compound; symmetry; theory; surface energy [J/m2]
ordered Ba₀.₇₅Sr₂.₂₅BiIBr₂(101) slab; P4/mmm, no. 123; DFT-r2SCAN; 0.32